Computed values

At the r²SCAN level, the Co_Cr + Cr_Co antisite pair in CrCoSi (space group #62) (charge: 0) shows an energy to exchange two nearby atoms of 2.14 eV.